Calculated properties

Crystal, Space group, System, Method, Remark, Result, experimental value
Cu2Sb (dicopper antimonide), P4/nmm, -, PBE, -, lattice parameter along the a axis 4.032 Å; cell length c 6.144 Å; D_calc 8.272 g/cc; mean nearest-neighbour distance 2.616 Å; minimum interatomic distance 2.589 Å, "a = 3.99, c = 6.09 Å (Cu2Sb type), density = 8.42 g/cm³ (cuprostibite, calculated from cell, natural mineral, X-ray)"
wurtzite SiGe, P63mc, "(10-10) surface, 13.5 Å film, hydrogen-capped", r2SCAN, -, electron affinity 3.52 eV, -
GeP3, R-3m, "neutral Ge vacancy, 32-atom cell, Ge-rich", PBEsol, -, formation enthalpy 1.29 eV, -
SnSiO4, P21, -, PBE, -, ΔEf -2.05 eV per atom, -
ZnO, P42/mnm, "(100) surface, 8.3 Å film", PBEsol+D3(BJ), -, E_vac − E_VBM 5.75 eV, ZnO (P63mc): ionisation energy = 7.82 eV (photoemission threshold)
Heusler MnNi2Si, -, "neutral Mn antisite on the Si site, 32-atom cell, from the pure elements", PBEsol, -, formation enthalpy 1.99 eV, -
skippenite (Bi2Se2Te), R-3m, "2D form, 3 layers", r²SCAN+D3(BJ), -, electron affinity 4.73 eV, -
H2P2ZrO6, P-3m1, "2D form, 2 layers", PBE+D3(BJ), -, geometric thickness (center to center of the outermost atoms) 11.51 Å; mean layer spacing 5.415 Å, -
Li2SiGeO5, Cc, -, LDA, -, volume 11.6 Å3/atom, -
SrCaZrTiO6, I-4, -, HSE06, doubtful: it includes the strain energy of another functional's geometry, "E_mix (ref. Sr2ZrTiO6 and Ca2ZrTiO6, both I4/m) 3.232 meV/atom", -
WGeSi, Cmcm, -, PBEsol, -, DOS within ~0.4 eV of EF 0.198 states/eV per atom, -
Pt6CoNiGe4Si4, Cm, -, r2SCAN, -, DOS within ~0.4 eV of EF 0.271 states/eV per atom, -
hexagonal cadmium telluride, -, "(10-10) surface plane, 12.1 Å film", LDA, -, electron affinity 4.51 eV, CdTe (F-43m): electron affinity = 4.28 eV (p-type)
ZrO2 (zirconium dioxide), -, "(100) thin film, about 8 Å thick, with Se for the outermost O", PBEsol, -, calculated minimum direct band gap 1.961 eV, -
Cs2H4AsPO8, Pm, -, PBE, -, calculated VBM–CBM gap 4.07 eV, -
GaAlNAs, P3m1, -, PBEsol, -, lattice parameter along the a axis 3.566 Å; cell length c 5.990 Å; D_calc 4.674 g/cc; mean nearest-neighbour distance 2.060 Å; minimum interatomic distance 1.881 Å, -